First-principles data

| Formula | Space group | System | Method | Remark | Result |
|---|---|---|---|---|---|
| Mo2RuNi | - | (100) thin film, thickness ≈ 8 Å, indexed as {110} in the underlying tetragonal cell, Cu substituted for the outermost Ni | BEEF-vdW | - | work function 4.53 eV |
| BaTiP2O8 | P-3, #147 | - | EV93 | doubtful | conduction-band effective mass 3.76 mₑ |
| KIrS2 | - | (11-20) thin film, ~11 Å thick, indexed on the ordered crystal's axes, outermost K replaced by Cs | sX-LDA | - | VBM depth below vacuum 3.43 eV |
| (101)-oriented La5AgIn4 surface | P4/mmm, #123 | film thickness 10.9 Å | HSE12 | - | D(E) averaged from about 0.2 eV below to about 0.2 eV above E_F 0.753 states/eV per atom |
| InGa2AlAs4 | I-42m | neutral Li interstitial, 32-atom cell, from the pure elements | DFT (r2SCAN) | - | E_f 0.29 eV |
| CaTlSCl | R3m, #160 | - | hybrid DFT (HSE06) | - | calculated energy band gap 3.29 eV |
| CaLa2Te3 | P-3m1, #164 | point defect La_{Ca}×, supercell of 24 atoms | DFT-PBEsol | - | D(E) averaged from about 0.4 eV below to about 0.4 eV above E_F 0.573 states/eV per atom |
| Fe | Fm-3m, #225 | - | DFT-PBEsol | doubtful | D(E) averaged from about 0.4 eV below to about 0.4 eV above E_F 1.623 states/eV per atom |
| (11-20)-oriented Ta4AuC2As surface | P-6m2, #187 | film thickness 6.5 Å | hybrid DFT (HSE06) | - | calculated energy band gap 0.00 eV |
| (001)-oriented Zr4Al surface | I4/m, #87 | film thickness 4.2 Å | r2SCAN+rVV10 | doubtful: it includes the strain energy of another functional's geometry | γ_surf 1.63 J/m² |
| YSc7N8 | Fm-3m, #225 | - | BEEF-vdW | - | calculated electronic gap between occupied and empty levels 0.087 eV |
| ZrZnInAl | Pmmm, #47 | point defect In_{Al}×, supercell of 32 atoms | DFT (LDA) | - | D(E) averaged from about 0.4 eV below to about 0.4 eV above E_F 0.281 states/eV per atom |
| Sn4Cd2Te3S3 | Amm2, #38 | - | DFT (r2SCAN) | - | average volume per atom 27.5 Å^3/atom |
| CdHg4SSe4 | Imm2, #44 | - | DFT (LDA) | doubtful: it includes the strain energy of another functional's geometry | enthalpy of formation -0.29 eV/atom |
| IrNi2AgO6 | R3 | - | DFT-PBEsol | doubtful | G_H 36.18 GPa; E_Hill 100.9 GPa; c11 267.0 GPa; c12 149.8 GPa; c13 117.7 GPa; c33 178.3 GPa |
| BaAu2GaAl | I-4m2, #119 | - | r2SCAN+D3(BJ)-ATM+SOC | - | enthalpy of formation -0.65 eV/atom |
| CuPtSb | Cmce | (001) surface, 9.7 Å film | hybrid DFT (HSE06) | - | work function 4.77 eV |
| Pd3AuP8 | R-3, #148 | point defect B_{i}×, 24-atom supercell, referenced to the pure elements | DFT-PBEsol | - | E_f 2.33 eV |
| (101)-oriented BaLa4 surface | I4/mmm, #139 | film thickness 7.3 Å | HSEsol | - | calculated energy band gap 0.00 eV |
| Mg2GeSi2O8 | C2/m, #12 | - | hybrid DFT (HSE06) | - | a-axis length 12.22 angstrom; cell parameter along the b axis 2.940 angstrom; length of lattice vector c 9.356 angstrom |
| (110)-oriented HfTi3Cu2 surface | P4mm, #99 | film thickness 6.3 Å | DFT-PBEsol | - | D(E) averaged from about 0.2 eV below to about 0.2 eV above E_F 1.549 states/eV per atom |
| NaCrSe2 | P-3m1, #164 | point defect V_{Na}×, supercell of 36 atoms | TASK | - | net μ_spin per cell 26 Bohr magnetons; largest single-site spin moment (m_max) 3.490 Bohr magnetons |
| MgLa2Zn3Al4 | P-4m2, #115 | - | DFT (r2SCAN) | - | D(E) averaged from about 0.4 eV below to about 0.4 eV above E_F 0.312 states/eV per atom |
| (010)-oriented MgVO3 surface | Cmcm, #63 | film thickness 10.1 Å | r2SCAN+rVV10 | - | γ_surf 0.98 J/m² |